First-principles data

F5Mn (#4)
functional: r²SCAN+U+rVV10
saturation magnetisation μ_0M_s: 0.32 T

Mo2Ti6Zn (#12)
functional: r2SCAN
saturation magnetisation μ_0M_s: 0.26 T
spin polarization at E_F: -6 %